Computed values

Crystal  Space group  Case  Functional  Remark  Result
diamond-cubic germanium  Fd-3m  pair made of substitutional Bi and substitutional N (BiGe–NGe), at the measured lattice, charge 0, atom: Bi with 3 Ge at 2.69 to 2.70 Å and 1 N at 3.00 Å, part of the defect  HSE06 ΔSCF on r2SCAN geometries  such values missed their lab check, which had only other elements; one k-point can split like atoms by about 0.3 eV; the frozen core may make Bi's shifts too large  Bi 4f core-level binding energy shift relative to substitutional Bi on the Ge site in charge state +1 -0.81 eV
hexagonal lanthana  P-3m1  Bi substituting for La (BiLa), charge -2, atom: Bi with 4 O at 2.34 to 2.48 Å, part of the defect  r2SCAN ΔSCF  such values missed their lab check, which had only other elements; metastable, as the same atoms form a lower defect; the frozen core may make Bi's shifts too large  Bi 4f core-level binding energy shift relative to substitutional Bi on the La site in charge state 0 -1.66 eV; Bi 4f initial-state CLS vs. Bi_La (q = 0) -1.33 eV; final-state screening term in ΔE_B(Bi 4f) relative to Bi_La(q = 0) -0.33 eV